- the reaction Ta(NH3)I5* → Ta(NH2)(HI)I4* on N-terminated ε-TaN(10-11): optB88-vdW//rev-vdW-DF2 (remark: this method puts whole depositions too far uphill) reaction energy relative to isolated adsorbed species, without coadsorbate interactions 1.36 eV
- (100)-oriented LiF surface, ligand transfer F* + Zn(acac)2 → acac* + ZnF(acac), which hands acac to a top Li atom (originally bonded to 5 F), periodic surface cell, 1.18 nm² in area: ωB97M-V//r2SCAN+rVV10 (remark: not checked against measurements; the ligand ends on another atom) ΔE_rxn (separated reactants → separated products) 1.52 eV
- clean Si(001)-2×1, reaction H2Se(g) → SeH* + H* (dissociative adsorption) at facing atoms of two dimer rows (bare Si and bare Si), 2.36 nm² cell: rev-vdW-DF2//r2SCAN+rVV10 (remark: not checked against measurements; a state with two lone dangling bonds may have a lower, spin-polarized form) E_rxn (product vs. separated reactants) -2.09 eV
- the reaction CH4* → CH3* + H* on Ir(100): optB88-vdW//rev-vdW-DF2 (remark: not checked against measurements) reaction energy relative to isolated adsorbed species, without coadsorbate interactions -0.26 eV
- reaction Al(iPr-amd)Cl* → AlCl* + iPr-amd* on Al-terminated NiAl(100), iPr-amd: N,N'-diisopropylacetamidinate: rev-vdW-DF2 (remark: this method puts whole depositions too far uphill) reaction energy relative to isolated adsorbed species, without coadsorbate interactions -0.30 eV
- elementary step SiH2Cl2* → SiH2Cl* + Cl* on the Si-precovered (7.6 per nm²) Si-terminated IrSi(011) surface, axes b < a < c, slab area 1.57 × 10⁻¹⁴ cm² per cell: rev-vdW-DF2 (remark: not checked against measurements; the surface itself rearranges) reaction energy relative to isolated adsorbed species, without coadsorbate interactions -0.92 eV
- reaction CpH* → (Cp)* + H* on Mo/Si-terminated tetragonal MoSi2(110): optB88-vdW//rev-vdW-DF2 (remark: not checked against measurements) reaction energy relative to isolated adsorbed species, without coadsorbate interactions 0.40 eV
- reaction Al(CH3CH(CH2)CH3)2(iPr-amd)* → Al(CH3CH(CH2)CH3)2* + iPr-amd* on Al/Cu-terminated θ-CuAl2(101), iPr-amd: N,N'-diisopropylacetamidinate: rev-vdW-DF2 (remark: this method puts whole depositions too far uphill) reaction energy relative to isolated adsorbed species, without coadsorbate interactions -0.18 eV
- EtCp loss from adsorbed Al(N(CH3)2)(EtCp) to give Al(N(CH3)2)* + EtCp* on Al/Ru-terminated RuAl(110): RPBE//rev-vdW-DF2 (remark: this method puts whole depositions too far uphill; an adsorbate's ring lies on the surface, and has nearly left its metal) reaction energy relative to isolated adsorbed species, without coadsorbate interactions -0.81 eV
- Al2SiO5 glass, reaction Al-O + HBr → Al-Br + H-O of one molecule with one Al-O bond, at one 2.09 Å bond chosen for a low-lying TS, where the attacked Al has 5 O neighbors and the leaving O has 1 Si and 2 Al, at 92° and 132° to the bond: rev-vdW-DF2 on r2SCAN+rVV10 geometries (remark: the same calculation in r2SCAN+rVV10 missed its lab check on reaction energies; a learned potential made the glass; the search is unsure in glasses with a metal) net reaction energy E_rxn (reference: molecule in vacuum and empty glass matrix, negative values favorable) -0.10 eV
- dimerized Si0.5Ge0.5(100)-(2×1) with all dimer atoms singly capped by chlorine, etch step (*Ge)GeCl3 → *GeCl + GeCl2(g) (GeCl2 leaving; once the site has reacted with 2 HCl), at the Ge initially bonded to Cl at 2.15, 2.15 and 2.16 Å and to Ge at 2.49 Å, breaking its 2.15 Å and 2.49 Å bonds, 1.22 nm² cell: HSE06-D3(BJ)//r2SCAN+rVV10 with a ωB97M-V cluster correction (remark: not checked against measurements; includes the strain of a crowded layer; may include the relief of strain in an etched pit; one random arrangement of the alloy) reaction energy to the adsorbed products, before desorption -0.04 eV
- (110)-oriented MgF2 surface, ligand transfer F* + AlCl3 → Cl* + AlFCl2, which hands Cl to a top Mg atom (originally bonded to 5 F), periodic surface cell, 1.58 nm² in area: HSE06-D3(BJ)//r2SCAN+rVV10 (remark: not checked against measurements; the ligand ends on another atom) ΔE_rxn from the most strongly bound state found to the separated products 2.77 eV
- the reaction SiHCl2* → SiCl2* + H* on Ni/Si-terminated NiSi(010) (axes b < a < c): optB88-vdW//rev-vdW-DF2 (remark: not checked against measurements) reaction energy relative to isolated adsorbed species, without coadsorbate interactions -0.61 eV
- the reaction SiI2N(CH3)2* → N(CH3)2* + SiI2* on Si-terminated HfSi(210) (axes b < c < a): RPBE//rev-vdW-DF2 (remark: not checked against measurements) reaction energy relative to isolated adsorbed species, without coadsorbate interactions 0.10 eV
- AlClI* → AlI* + Cl* on the Al-terminated Ni2Al3(10-11) surface: r2SCAN+rVV10//rev-vdW-DF2 (remark: this method puts whole depositions too far uphill) reaction energy relative to isolated adsorbed species, without coadsorbate interactions -0.53 eV
- SiH3CH3(ads) → CH3(ads) + SiH3(ads) on the Si-terminated (111) surface of CoSi2 at a CO precoverage of 3.6 nm⁻², slab area 1.12 × 10⁻¹⁴ cm² per cell: RPBE//rev-vdW-DF2 (remark: not checked against measurements) reaction energy relative to isolated adsorbed species, without coadsorbate interactions -0.10 eV
- the reaction H2* → 2 H* on Mo(321) precovered with 2.7 CH2CHCH2 per nm², 1.11 nm² cell: optB88-vdW//rev-vdW-DF2 (remark: not checked against measurements) reaction energy relative to isolated adsorbed species, without coadsorbate interactions -1.11 eV
- surface reaction SiFI2_ads → SiFI_ads + I_ads on Ti5Si3(0001), Si/Ti termination: rev-vdW-DF2 (remark: not checked against measurements; the program warned about an electronic state) reaction energy relative to isolated adsorbed species, without coadsorbate interactions -1.43 eV
- pristine (111) facet of bixbyite-phase In2O3, etch step *OH + *OH → *O + H2O(g) (H2O forming from OH and a neighbouring OH; once the site has reacted with 2 HBr), simulation box with 1.78 nm² in-plane area: HSE06-D3(BJ)//r2SCAN+rVV10 (remark: not checked against measurements; other bonds change too; the initial surface may have a lower form) reaction energy (to the separated products, at the best site found) 2.14 eV
- α-cristobalite SiO2(101) surface with 4.9 single silanol groups/nm², reaction O-W(NtBu)2(NMe2)* → O-WH(NtBu)2* + MeN=CH2 (β-hydride elimination; following O-H* + W(NtBu)2(NMe2)2 → O-W(NtBu)2(NMe2)* + HNMe2; the grafted W is bonded to one O of the surface), simulation box cross-sectional area: 1.63 nm2: rev-vdW-DF2//r2SCAN+rVV10 (remark: not checked against measurements) reaction energy to the separated products 2.08 eV, reaction energy to the adsorbed products, before desorption 1.61 eV, desorption energy of the gaseous byproduct 0.47 eV
- dissociation of adsorbed Si2H6 into SiH3SiH2* and H* on the Ru/Si-terminated (110) surface of CsCl-type RuSi at a Cl precoverage of 7.2 nm⁻², slab area 0.97 × 10⁻¹⁴ cm² per cell: optB88-vdW//rev-vdW-DF2 (remark: not checked against measurements; the surface itself rearranges; the layer rearranges into a higher form than its reference, and a lower one may exist; an adsorbate has partly split) reaction energy relative to isolated adsorbed species, without coadsorbate interactions 0.50 eV
- O3* → O2* + O* on Ru(10-15) precovered with 1.2 dmpd nm⁻², 1.69 nm² cell, dmpd: 2,4-dimethylpentadienyl: optB88-vdW//rev-vdW-DF2 (remark: not checked against measurements; an adsorbed state may be short-lived; it may split as it lands) reaction energy relative to isolated adsorbed species, without coadsorbate interactions -3.37 eV
- reaction N2* → 2 N* on Al/Cu-terminated η2-CuAl(001) (axes b < c < a): r2SCAN+rVV10//rev-vdW-DF2 (remark: not checked against measurements) reaction energy relative to isolated adsorbed species, without coadsorbate interactions -0.88 eV
- the reaction CH3CH2CH3* → CH3CH2CH2* + H* on Pt(111): r2SCAN+rVV10//rev-vdW-DF2 (remark: not checked against measurements) reaction energy relative to isolated adsorbed species, without coadsorbate interactions -0.28 eV
- hydroxylated α-Al2O3(0001) surface with 15.3 nm⁻² of bridging OH, reaction O-GaEt2* + H2O → O-GaEt(OH)* + C2H6 (co-reactant's ligand exchange; following O-H* + GaEt3 → O-GaEt2* + C2H6; the grafted Ga is bonded to one O and one OH of the surface), simulation box cross-sectional area: 1.37 nm2: RPBE//r2SCAN+rVV10 (remark: not checked against measurements) ΔE_rxn (separated reactants → separated products) -1.41 eV, E(adsorbed products before desorption) − E(separated reactants) -1.22 eV, desorption energy of the gaseous byproduct -0.19 eV
- amorphous Si2N2O with 1.7 NH2, 3.4 OH and 3.4 NH per nm², reaction NH2* + H2S → SH* + NH3 (surface group's replacement), simulation box cross-sectional area: 1.18 nm2: r2SCAN+rVV10 (remark: not checked against measurements; its edge-sharing tetrahedra may be unusually reactive; one patch of a glass that a learned potential made) ΔE_rxn (separated reactants → separated products) 0.00 eV
- GeSe glass, reaction Ge-Se + HCl → Ge-Cl + H-Se of one molecule with one Ge-Se bond, single bond of length 2.41 Å chosen for a low saddle-point energy, nearest neighbours 1 Se and 3 Ge for the attacked Ge and 2 Ge for the leaving Se, angle at the latter 113°: r2SCAN+rVV10 (remark: this method missed its lab check on reaction energies; a learned potential made the glass; the attacked bond doesn't fully break) net reaction energy E_rxn (reference: molecule in vacuum and empty glass matrix, negative values favorable) 0.08 eV
- reaction Zr(MeCp)2* → Zr(cyclo[C(CH2)CHCHCHCH])(MeCp)* + H* on Si-terminated ZrSi2(021) (axes c < a < b): rev-vdW-DF2 (remark: this method puts whole depositions too far uphill) reaction energy relative to isolated adsorbed species, without coadsorbate interactions -0.32 eV
- mono-F-terminated Ge(110), one F per top-layer Ge, etch step (*Ge)GeF3 + H(g) → *Ge• + GeHF3(g) (H• breaking the last Ge-Ge back bond; once the site has reacted with 2 F2), periodic surface cell, 1.36 nm² in area: r2SCAN+rVV10 (remark: not checked against measurements; other bonds change too) ΔE_rxn (separated reactants → separated products) -1.58 eV, energy of reaction from the isolated reactants to the adsorbed products, without desorption -2.28 eV, desorption energy of the product molecule 0.71 eV
- dissociation of adsorbed CH3NCH into adsorbed CH3NC and H on Ni(111): RPBE//rev-vdW-DF2 (remark: not checked against measurements) reaction energy relative to isolated adsorbed species, without coadsorbate interactions -0.41 eV
- dissociation of adsorbed AlBrI2 into AlBrI* and I* on Al-terminated ZrAl3(110) (D0₂₃ structure): RPBE//rev-vdW-DF2 (remark: this method puts whole depositions too far uphill) reaction energy relative to isolated adsorbed species, without coadsorbate interactions -0.28 eV
- reaction Ti(N(CH3)2)3(Cp)* → Ti(N(CH3)2)2(Cp)* + N(CH3)2* on N/Ti-terminated TiN(100): rev-vdW-DF2 (remark: this method puts whole depositions too far uphill) reaction energy relative to isolated adsorbed species, without coadsorbate interactions -1.44 eV